Calculated properties

| compound | system | functional | remark | Δ$_r$H(298 K) [kJ mol⁻¹] |
|---|---|---|---|---|
| protonolysis reaction Al(CH$_3$)$_2$Cl(g) + H$_2$O$_2$(g) → Al(CH$_3$)(OOH)Cl(g) + CH$_4$(g) | - | PW6B95-D3(BJ)//ωB97X-D3(BJ) | - | -153.4 |
| gas-phase insertion MoHCp(CO)3 + SiCl2 → Mo(SiHCl2)Cp(CO)3 | - | PW6B95-D3(BJ)//ωB97X-D3(BJ) | the same calculation in ωB97M-V missed its lab check on transition metals' reaction enthalpies | -201.8 |
| gas-phase abstraction from SiCl(CH$_3$)$_3$ by CF$_3$ to form SiCl(CH$_2$)(CH$_3$)$_2$ and CHF$_3$ | - | CCSD(T)//ωB97X-D3(BJ) | - | -22.3 |
| protonolysis reaction W(CH$_3$O)Cl$_5$(g) + CH$_3$OH(g) → W(CH$_3$O)$_2$Cl$_4$(g) + HCl(g) | - | PW6B95-D3(BJ)//ωB97X-D3(BJ) | the same calculation in ωB97M-V missed its lab check on transition metals' reaction enthalpies | -55.8 |
| gas-phase protolysis Ir(EtCp)(CO)2 + CH3OH → Ir(CH3O)(CO)2 + EtCpH | EtCpH: 1-ethylcyclopentadiene | PW6B95-D3(BJ)//ωB97X-D3(BJ) | the same calculation in ωB97M-V missed its lab check on transition metals' reaction enthalpies | 161.2 |
| the gas-phase protolysis Al(CH3)3 + CH3C(O)OH → Al(CH3C(O)O)(CH3)2 + CH4 | - | r²SCAN-D4//ωB97X-D3(BJ) | - | -227.5 |
| the gas-phase protolysis TiCpCl2F + HF → TiCpClF2 + HCl | - | r²SCAN-D4//ωB97X-D3(BJ) | the same calculation in ωB97M-V missed its lab check on transition metals' reaction enthalpies | -22.2 |
| gas-phase abstraction from NbCl$_5$ by GeH$_3$ to form NbCl$_4$ and GeH$_3$Cl | - | CCSD(T)//ωB97X-D3(BJ) | the same calculation in ωB97M-V missed its lab check on transition metals' reaction enthalpies | -127.6 |